Computed values

- Ruddlesden–Popper Sr3Ti2O7, -1.5% biaxial strain in the (110) plane: DFT-r2SCAN strain normal to the (110) plane 0.953 %
- AuZn2Ga (space group P4/mmm): SCAN density of states within about 0.2 eV of the Fermi level 0.256 states/eV per atom, mean Fermi velocity 10.24 10⁵ m/s